With HSE06 on r2SCAN geometries, we obtain for a Ga atom (bonded to 5 O; to 4 O without the defect; 3.76 Å from the defect) at an O vacancy (charge +2; the missing O was bonded to 1 In and 2 Ga; nearest metals Ga at 2.5 Å, In at 2.7 Å, In at 3.4 Å, Ga at 3.6 Å and Ga at 3.7 Å) in amorphous indium gallium oxide with an atomic In:Ga ratio of 1:5 (remark: such values missed their lab check; a learned potential made the glass; includes a lasting rearrangement of the glass) a C_Q(⁷¹Ga) of 17.8 MHz.

With HSE06 on r2SCAN geometries, we obtain for an O atom (bonded to 4 In; 3.83 Å from the defect) at interstitial H (charge -1; as H on metal; nearest metals In at 1.7 Å, In at 1.8 Å, In at 2.7 Å, Zn at 3.4 Å and Zn at 3.6 Å) in amorphous In-Zn oxide (In:Zn = 5:1) (remark: such values missed their lab check; a learned potential made the glass; usually not the lowest form at this charge) an oxygen-17 quadrupolar coupling C_Q of 2.72 MHz.